Simulation summary

| Formula | Space group | Functional | Result |
|---|---|---|---|
| Ta2CTe2 | P-3m1 | DFT-r2SCAN | net spin moment 0.00 μB/atom |
| Cs2Zr11NbTe8 | P4mm | DFT-r2SCAN | formation energy per atom -0.85 eV per atom |